{"compound": "YB3O6", "space_group": "Ibam", "system": "vacant B site, site 4b at 0.5 0 0.25", "method": "r2SCAN with HSE06 band edges", "remark": "further charges may be stable", "transition level above valence band (+2/+1) [eV]": 0.54, "transition level below conduction band (+2/+1) [eV]": 6.39, "transition level above valence band (+1/0) [eV]": 1.24, "transition level below conduction band (+1/0) [eV]": 5.69, "transition level above valence band (-2/-3) [eV]": 3.21, "transition level below conduction band (-2/-3) [eV]": 3.71}
{"compound": "Na2UF8", "space_group": "I4/mmm", "system": "vacant F site", "method": "r2SCAN with HSE06 band edges", "transition level above valence band (+1/0) [eV]": 3.19, "transition level below conduction band (+1/0) [eV]": 1.47}
{"compound": "SrCu3O4", "space_group": "P4/mmm", "system": "(001)-oriented surface, Cu3O4-terminated, with Sr beneath and, on the other side, Sr-terminated, with Cu3O4 beneath", "method": "r²SCAN", "mean surface energy [J/m²]": 0.81, "mean tensile surface stress averaged over directions [N/m]": -0.5}
{"compound": "Mg2Cd3Se5", "space_group": "I-4m2", "system": "(1110) surface, ending in Mg2Cd3Se5 over Mg2Cd3Se5", "method": "r2SCAN+rVV10", "tensile surface stress averaged over directions [N/m]": 0.2}